With r2SCAN ΔSCF on r2SCAN+rVV10 geometries, we obtain for a surface Mo atom (bonded to 2 O and 10 Mo, and to C of the adsorbate; 1.1 Å below the adsorbate-free surface's top heavy atom) beside intact adsorbed (benzene)(1,3-cyclohexadiene)ruthenium on Mo(110)-(2×1) with 0.5 ML of O in threefold hollow sites (adsorbed at an areal density of 0.89/nm²) (remark: its lab check passed, but had no case like this; partly dissociated, with a bond stretched by over 18%; at best metastable, as a reacted form is lower) an E_B(Mo 3d5/2) (E_F = 0, calibrated to one experimental line) of 228.36 eV, a Mo 3d5/2 BE shift from the substrate signal of 0.46 eV, a Mo 3d5/2 core-level shift excluding final-state screening, relative to the same line of the substrate of 0.52 eV and a ΔBE_final(Mo 3d5/2) vs. substrate peak of -0.06 eV.